With rev-vdW-DF2, we obtain for the reaction IrH* → Ir* + H* on Al/Ir-terminated IrAl(110) a Ir-H distance in the transition state (breaking bond) of 2.09 Å, a magnitude of the transition state's imaginary frequency (rigid slab) of 309 cm-1, a net Bader charge on the adsorbate in the transition state of -1.16 e and a zero-point correction to the forward barrier of -0.05 eV.

Calculations on the reaction IrH(CO)3* → Ir(CO)3* + H* on Ir(111) with rev-vdW-DF2 yield a Ir-H distance in the transition state (breaking bond) of 2.63 Å, a magnitude of the transition state's imaginary frequency (rigid slab) of 209 cm-1, a net Bader charge on the adsorbate in the transition state of 0.01 e and a zero-point correction to the forward barrier of -0.05 eV.